Compound, Case, Functional, Remark, Local density of states at the Fermi energy in cation plane 1 [per eV per cation], Local density of states at the Fermi energy in cation plane 2 [per eV per cation], Local density of states at the Fermi energy in cation plane 3 [per eV per cation], Local density of states at the Fermi energy in cation plane 4 [per eV per cation], Local density of states at the Fermi energy in cation plane 5 [per eV per cation], Local density of states at the Fermi energy in cation plane 6 [per eV per cation]
"shorted FeCAP made of (001)-oriented Pca21 Hf0.5Zr0.5O2 and (111)-oriented, titanium-terminated TiN electrodes", "8 cation planes thick, ordered alloy, rock-salt TiN strained to fit the film, abrupt single-domain model, polarization counted from cubic fluorite, with Mo in place of the metal of the electrode's first plane at its top interface, polarized away from the top interface, planes counted from the interface that the polarization points away from", r2SCAN+rVV10, not checked against measurements; the film became distorted at an interface, 0.11, 0.0086, 0.00049, 0.00011, 0.00062, 0.0095